Computed values

an As dangling bond (backed by one As, one Ga and one In) near the interface of Al2O3 on As-terminated In0.5Ga0.5As(001), 1.3 Å into the In0.5Ga0.5As from interface 1, the upper As-terminated (001) face of In0.5Ga0.5As against Al2O3, total charge 0, reaction: As-H → bare As + H on a nearby anion
functional: HSE06
remark: one path at one site in one model; the products have a lower arrangement; not checked against measurements
reverse barrier: 0.32 eV
reaction energy (final less initial state): 1.54 eV

bare Al(111) surface, ordered monolayer of the carboxylic acid C5H10O2 (R-COOH → RCOO* + ½ H2, R = butyl)
functional: optB88-vdW on rev-vdW-DF2 geometries
remark: not checked against measurements; a thicker slab binds a little more weakly; a small difference, which magnifies errors
reaction energy per added molecule (on going from 3.63 to 4.15 per nm², negative if favourable): -1.9 eV
reaction energy per added molecule (on going from 4.15 to 4.84 per nm², negative if favourable): -2.3 eV

Ga-Zn-O in the amorphous phase (Ga:Zn at. ratio 1:5), Zn atom (neighbours O at 1.89, 2.00, 2.01 and 2.14 Å; nearest metal Ga at 2.97 Å; 2.6 Å from the defect) at interstitial H (charge +1; as a hydroxyl; nearest metals Zn at 2.6 Å, Zn at 2.6 Å, Zn at 2.7 Å, Zn at 3.1 Å and Ga at 3.4 Å)
functional: r2SCAN
remark: such values missed their lab check; a learned potential made the glass; includes a lasting rearrangement of the glass; the sign means little, as η is near 1
quadrupole coupling C_Q of ⁶⁷Zn: 22.1 MHz
field-gradient asymmetry η: 0.92

diffusion of the B interstitial or interstitialcy along the Σ5 (310)[001] symmetric tilt grain boundary in diamond-cubic Si, charge +1
functional: HSE06
remark: not checked against measurements; no finite-size charge correction
migration barrier (along [001]): 0.86 eV
migration barrier (along [1-30]): 0.83 eV
migration barrier in the easiest direction minus the bulk's: 0.06 eV

Ge$_{4}$SeS$_{3}$ [P-1, no. 2], point defect N$_\text{S}$, alloy with ordered site occupancy, 2i crystallographic site with 3 adjacent germanium atoms, 2.44 Å away on average
functional: r²SCAN+rVV10
distance from the N atom to its nearest neighbour, Ge (charge 0): 1.89 Å
displacement of the N atom from the lattice site (charge 0): 0.44 Å
distance from the N atom to its nearest neighbour, Ge (charge -1): 1.93 Å
displacement of the N atom from the lattice site (charge -1): 0.40 Å

VSi$_{2}$ [P6$_{2}$22, no. 180], bound S–vacancy pair, with the vacancy on the V site,, 6 Si and 1 V around S, counting V vacancy formation relative to pure V, S supplied by H$_{2}$S with loss of H$_{2}$
functional: RPBE on rescaled r²SCAN geometries
remark: not checked against measurements
solution energy (without zero-point energy): 4.98 eV
solution energy (with zero-point energy from r2SCAN): 4.91 eV

NiCl2(10-14) with one added NiCl2 unit, reaction Ni(TMEDA)* + 2 Cl* → NiCl2(TMEDA)(g) (TMEDA = tetramethylethylenediamine) at the added Ni atom (originally bonded to 4 Cl), 1.44 nm² cell
functional: rev-vdW-DF2//r²SCAN+rVV10
remark: not checked against measurements
desorption energy of the etch product: 1.70 eV

InGaZnO$_{4}$ [P2/m, no. 10], nearest-neighbor W$_\text{In}$–F$_\text{i}$ pair, Ga and Zn ordered in rows, charge +1, spin 1/2, on the In site with 6 O at a mean 2.19 Å, about Cs symmetry, nucleus: In with 6 O at 2.12 to 2.32 Å, 3.32 Å from the atom with the most spin, mean of 2 alike
functional: PBEsol on HSE06 geometries
remark: sensitive to the k-mesh
net spin on the atom (in its Voronoi cell): 0.000 electrons

rutile SnO$_{2}$(110) hydroxylated to 4.7 terminal OH and 4.7 bridging OH per nm², adsorbed product of the step O-H* + ZnEt2 → O-ZnEt* + C2H6, adsorption density 0.78 nm⁻²
functional: r²SCAN on r²SCAN+rVV10 geometries
remark: the product may have lower forms
shift of the vacuum level by the adsorbate (relative to the adsorbate-free surface): -0.15 eV

CH$_{3}$CH$_{2}$OH* → CH$_{3}$CHOH* + H* on Ru(0001) already carrying 9.8 × 10¹⁴ CO/cm², supercell area of 1.02 nm²
functional: harmonic transition-state theory on rev-vdW-DF2
remark: this method missed its lab check on clean surfaces' barriers; the barrier may be too high, as the path starts above the reactants' lowest state
log10 of the forward rate constant in s⁻¹ (200 °C): 0.0
log10 of the forward rate constant in s⁻¹ (300 °C): 2.2
log10 of the forward rate constant in s⁻¹ (400 °C): 3.8

Pca2_1 ZrO$_{2}$ (001) slab in vacuum (6 cation layers), [001] polar axis, 1×2 in-plane cell, 2 × (OH⁻ added to the positive side, H⁺ to the negative side), 2 × Zr→In substitution and 1 × O vacancy in each 53 Å² cell, dopants at mid-thickness
functional: r²SCAN+rVV10
remark: not checked against measurements; includes a rearrangement of a face
solution energy (taking up bixbyite In2O3 and giving off monoclinic ZrO2): 0.260 eV per In

MoO$_{2}$Br$_{2}$* → MoOBr$_{2}$* + O* on Mo(321) already carrying 7.2 × 10¹⁴ CH$_{3}$/cm², supercell area of 1.11 nm²
functional: harmonic transition-state theory on rev-vdW-DF2
remark: this method missed its lab check on clean surfaces' barriers; the layer rearranges into a higher form than its reference, and a lower one may exist; the barrier may be too high, as the path starts above the reactants' lowest state; the search may have missed a lower arrangement of the layer; may be too fast, as any rise to the separated fragments isn't counted
log10 of the forward rate constant in s⁻¹ (200 °C): 3.1
log10 of the forward rate constant in s⁻¹ (300 °C): 4.8
log10 of the forward rate constant in s⁻¹ (400 °C): 6.0

clean AlN(10-10) surface, reaction N2H4(g) → N2H3* + H* (dissociative adsorption; N2H3 goes to the Al atom and H to the N atom) at two top atoms that face each other across a trough (bare Al and bare N), cell area 1.23 nm²
functional: r²SCAN+rVV10
remark: not checked against measurements
adsorption energy before reaction (negative if bound): -2.77 eV
reaction energy (from the separated reactants to the product): -3.38 eV

HF-induced splitting of Y(OH)F(H$_{2}$O)-OY(OH)$_{2}$(H$_{2}$O) (Y$_{2}$O$_{3}$ model cluster) at its Y–O bond under aqueous conditions, 3 additional explicit waters, etchant concentration 1 mol/L, via initial coordination of the entering group to the metal
functional: PBE0-D3(BJ)/SMD//B3LYP-D4
remark: this method missed its lab check; the change with temperature is unreliable; the metal has fewer neighbors than in many solids, so may react far more easily than its film; the metal may hold too few waters; ωB97M-V's barriers on metals are below measured ones; forms with a further bridge, which can be much lower, were left out
log10 of the Eyring rate per bond in s⁻¹ (80 °C, 1 mol/L of etchant): 9.2

Ga-Zn-O in the amorphous phase (Ga:Zn at. ratio 5:1), Ga atom (with a share of the trapped electrons; neighbours O at 1.86, 1.91 and 1.92 Å; nearest metal Ga at 2.49 Å; 1.53 Å from the defect) at an O vacancy (charge 0; the missing O was bonded to 3 Ga; nearest metals Ga at 1.5 Å, Ga at 1.5 Å, Ga at 2.4 Å, Ga at 2.9 Å and Ga at 3.3 Å)
functional: HSE06 on r²SCAN geometries
remark: such values missed their lab check; a learned potential made the glass
quadrupole coupling C_Q of ⁷¹Ga: -19.8 MHz
field-gradient asymmetry η: 0.24

Cu3Al [Pmmn], free-standing 0.49 nm diameter [010] nanowire, with the a axis shorter than b, 8 atoms per repeat, as Al2Cu6
functional: r2SCAN
remark: this method missed its lab check on elements' work functions; magnetic here, unlike the bulk, perhaps spuriously
work function: 4.27 eV